Simulation summary

PET-OMAD-S (machine-learned potential) run on ordered In0.125Ga0.125Al0.75As (Imm2) finished: formation energy = -0.4 eV/atom
GGA-PBEsol run on Ba2SrCaNb4O12 (I4/mmm) finished: formation energy = -2.9 eV/atom
GGA-PBE run on HfZrSiGeO8 (I-4) finished: formation energy = -2.8 eV/atom
GGA-PBE run on HfNbZr4Ti2Si8 (Pm) finished: formation energy = -0.8 eV/atom